DFT-r2SCAN gives MoCu intermetallic [P4/mmm] (lattice parameters set to MoIr values) an average nearest-neighbor distance ⟨d$_{NN}$⟩ of 2.753 Å and a ⟨d$_{NN}$⟩ (Cu site, 12-fold coordination) of 2.756 Å.

DFT-r2SCAN gives Ni$_{5}$SiAs [P4/mmm] (ε = +1% along [001], all other strain components zero) an average nearest-neighbor distance ⟨d$_{NN}$⟩ of 2.380 Å, a d$_{min}$(Ni–first shell) of 2.356 Å and a longest Ni–neighbour distance in the first coordination sphere of 2.533 Å.

DFT-r2SCAN predicts that scheelite-type strontium molybdate [I4$_{1}$/a] (+1.5% (001) biaxial strain, out-of-plane dimension fixed) has an average nearest-neighbor distance ⟨d$_{NN}$⟩ of 1.914 Å, a d$_{min}$(Sr–first shell) of 2.599 Å and a longest Sr–neighbour distance in the first coordination sphere of 2.666 Å.

DFT-r2SCAN predicts that indium gallium antimonide (InGa$_{5}$Sb$_{6}$) [R3] (+2% (0001) biaxial strain, out-of-plane dimension fixed) has an average nearest-neighbor distance ⟨d$_{NN}$⟩ of 2.699 Å, a d$_{min}$(In–first shell) of 2.823 Å and a longest In–neighbour distance in the first coordination sphere of 2.842 Å.

DFT-r2SCAN predicts that MgNi3Ag2 [P-3m1] (on the lattice of MgPd3Ag2) has an average nearest-neighbor distance ⟨d$_{NN}$⟩ of 2.728 Å and an average first-shell bond length around the Ni site of 2.890 Å.

DFT-r2SCAN gives indium cadmium vanadium bromide (InCdVBr$_{6}$) [P312] (lattice parameters set to InMnVBr$_{6}$ values) an average nearest-neighbor distance ⟨d$_{NN}$⟩ of 2.659 Å and a ⟨d$_{NN}$⟩ (Cd site, 6-fold coordination) of 2.746 Å.

r²SCAN+D3(BJ) gives Sn$_{2}$PtS$_{4}$Se$_{2}$ [P3m1] (lattice parameters set to Ti$_{2}$PtS$_{4}$Se$_{2}$ values) an average nearest-neighbor distance ⟨d$_{NN}$⟩ of 2.494 Å and a ⟨d$_{NN}$⟩ (Sn site, 6-fold coordination) of 2.546 Å.

DFT-HSE06 gives low cristobalite (silica) (+2% (110) biaxial strain, out-of-plane dimension fixed) an average nearest-neighbor distance ⟨d$_{NN}$⟩ of 1.609 Å, a d$_{min}$(Si–first shell) of 1.609 Å and a longest Si–neighbour distance in the first coordination sphere of 1.609 Å.

DFT-r2SCAN predicts that lutetium oxybromide [P4/nmm] (lattice parameters set to LaOBr values) has an average nearest-neighbor distance ⟨d$_{NN}$⟩ of 2.594 Å and a ⟨d$_{NN}$⟩ (Lu site, 4-fold coordination) of 2.262 Å.

DFT-HSE06 predicts that magnesium cadmium zinc oxide (MgCd$_{2}$Zn$_{2}$O$_{5}$) [R3m] (+2% (10$\bar{1}$0) biaxial strain, out-of-plane dimension fixed) has an average nearest-neighbor distance ⟨d$_{NN}$⟩ of 2.033 Å, a d$_{min}$(Cd–first shell) of 2.173 Å and a longest Cd–neighbour distance in the first coordination sphere of 2.229 Å.

DFT-r2SCAN predicts that KAgSiF$_{6}$ [P312] (lattice parameters set to RbAgSiF$_{6}$ values) has an average nearest-neighbor distance ⟨d$_{NN}$⟩ of 1.909 Å and a ⟨d$_{NN}$⟩ (K site, 6-fold coordination) of 2.813 Å.

DFT-PBEsol gives SnCd3SSe3 [R3m] (on the lattice of SnGe3SSe3) an average nearest-neighbor distance ⟨d$_{NN}$⟩ of 2.785 Å and a ⟨d$_{NN}$⟩ (Cd site, 6-fold coordination) of 2.780 Å.

DFT-PBEsol predicts that W$_{3}$Al$_{4}$ intermetallic [I4/mmm] (lattice parameters set to W$_{3}$Si$_{4}$ values) has an average nearest-neighbor distance ⟨d$_{NN}$⟩ of 2.612 Å and an average first-shell bond length around the Al site of 2.729 Å.

DFT-PBEsol gives KMg4As3 [P4/mmm] (on the lattice of KMg4Sb3) an average nearest-neighbor distance ⟨d$_{NN}$⟩ of 2.881 Å and an average first-shell bond length around the As site of 2.774 Å.

DFT-r2SCAN predicts that K$_{2}$FeGeTe$_{4}$ [I$\bar{4}$2m] (ε = +1% along [001], all other strain components zero) has an average nearest-neighbor distance ⟨d$_{NN}$⟩ of 2.882 Å, a d$_{min}$(Ge–first shell) of 2.659 Å and a longest Ge–neighbour distance in the first coordination sphere of 2.659 Å.

DFT-r2SCAN gives yttrium pyrosilicate [C2/m] (lattice parameters set to Sc$_{2}$Si$_{2}$O$_{7}$ values) an average nearest-neighbor distance ⟨d$_{NN}$⟩ of 1.689 Å and a ⟨d$_{NN}$⟩ (Y site, 6-fold coordination) of 2.171 Å.

DFT-r2SCAN gives ScZrRuAu intermetallic [P4mm] (lattice parameters set to ScZrRuRh values) an average nearest-neighbor distance ⟨d$_{NN}$⟩ of 2.768 Å and a ⟨d$_{NN}$⟩ (Au site, 8-fold coordination) of 2.855 Å.

DFT-r2SCAN predicts that NaScPb2O6 [R3] (+1% biaxial strain in the (10-10) plane, other dimensions held) has an average nearest-neighbor distance ⟨d$_{NN}$⟩ of 2.143 Å, a d$_{min}$(Pb–first shell) of 2.132 Å and a longest Pb–neighbour distance in the first coordination sphere of 2.296 Å.

DFT-r2SCAN gives magnesium orthotitanate [P$\bar{3}$m1] (+1.5% shear, axes [1$\bar{1}$00] and [0001]) an average nearest-neighbor distance ⟨d$_{NN}$⟩ of 1.885 Å, a d$_{min}$(Mg–first shell) of 1.991 Å and a longest Mg–neighbour distance in the first coordination sphere of 2.225 Å.

rVV10 predicts that InGeCrF6 [P3] (on the lattice of InSnCrF6) has an average nearest-neighbor distance ⟨d$_{NN}$⟩ of 2.014 Å.

DFT-r2SCAN predicts that ZrCoBi intermetallic [F$\bar{4}$3m] (ε = +2% along [110], all other strain components zero) has an average nearest-neighbor distance ⟨d$_{NN}$⟩ of 2.677 Å, a d$_{min}$(Zr–first shell) of 2.673 Å and a longest Zr–neighbour distance in the first coordination sphere of 2.718 Å.

DFT-PBEsol gives AgInGa intermetallic [Ima2] (lattice parameters set to AgInSn values) an average nearest-neighbor distance ⟨d$_{NN}$⟩ of 2.902 Å and a ⟨d$_{NN}$⟩ (Ga site, 15-fold coordination) of 3.359 Å.

DFT-r2SCAN predicts that tin silicide (SnSi$_{7}$) [R3] (lattice parameters set to GeSi$_{7}$ values) has an average nearest-neighbor distance ⟨d$_{NN}$⟩ of 2.344 Å and a ⟨d$_{NN}$⟩ (Sn site, 4-fold coordination) of 2.558 Å.

DFT-r2SCAN predicts that Ca2CuO3 [Immm] (on the lattice of Sr2CuO3) has an average nearest-neighbor distance ⟨d$_{NN}$⟩ of 2.136 Å and a ⟨d$_{NN}$⟩ (Ca site, 7-fold coordination) of 2.592 Å.

DFT-r2SCAN gives Ta3W2 [I4/mmm] (on the lattice of Ta3Nb2) an average nearest-neighbor distance ⟨d$_{NN}$⟩ of 2.828 Å and a ⟨d$_{NN}$⟩ (W site, 8-fold coordination) of 2.841 Å.

DFT-HSE06 predicts that Lu2Ge2O7 [C2/m] (on the lattice of Sc2Ge2O7) has an average nearest-neighbor distance ⟨d$_{NN}$⟩ of 1.788 Å and a ⟨d$_{NN}$⟩ (Lu site, 6-fold coordination) of 2.164 Å.

DFT-r2SCAN gives In$_{5}$AlN$_{3}$P$_{3}$ [P3m1] (+5.4% shear, axes [0001] and [1$\bar{1}$00]) an average nearest-neighbor distance ⟨d$_{NN}$⟩ of 2.219 Å, a d$_{min}$(N–first shell) of 1.880 Å and a longest N–neighbour distance in the first coordination sphere of 2.278 Å.

DFT-r2SCAN predicts that ScGa2N3 [Immm] (on the lattice of ScIn2N3) has an average nearest-neighbor distance ⟨d$_{NN}$⟩ of 2.244 Å and a ⟨d$_{NN}$⟩ (Ga site, 6-fold coordination) of 2.289 Å.

DFT-r2SCAN gives HgZn$_{3}$S$_{3}$Te [R3m] (ε = +1.6% along [1$\bar{1}$00], all other strain components zero) an average nearest-neighbor distance ⟨d$_{NN}$⟩ of 2.419 Å, a d$_{min}$(Hg–first shell) of 2.508 Å and a longest Hg–neighbour distance in the first coordination sphere of 2.772 Å.

DFT-r2SCAN predicts that zirconium titanium silicide (ZrTiSi) [I4/mmm] (+2.4% (001) biaxial strain, out-of-plane dimension fixed) has an average nearest-neighbor distance ⟨d$_{NN}$⟩ of 2.756 Å, a d$_{min}$(Zr–first shell) of 2.824 Å and a longest Zr–neighbour distance in the first coordination sphere of 2.850 Å.

DFT-r2SCAN predicts that cesium calcium phosphide (CsCaP) [P4/nmm] (+1% (001) biaxial strain, out-of-plane dimension fixed) has an average nearest-neighbor distance ⟨d$_{NN}$⟩ of 3.174 Å, a d$_{min}$(P–first shell) of 2.911 Å and a longest P–neighbour distance in the first coordination sphere of 2.911 Å.

DFT-PBEsol gives Ag2NaNbSe4 [I-42m] (on the lattice of K2NaNbSe4) an average nearest-neighbor distance ⟨d$_{NN}$⟩ of 2.714 Å and a ⟨d$_{NN}$⟩ (Ag site, 14-fold coordination) of 3.638 Å.